Computed values

compound & space group & system & theory & substitution energy [eV] \\
\hline
Fe4CoPtNi2 & P4/mmm & Zn_Ni defect (next to 8 Fe and 4 Pt), 1 in 8 & SevenNet-0 (machine-learned potential) & -0.26 \\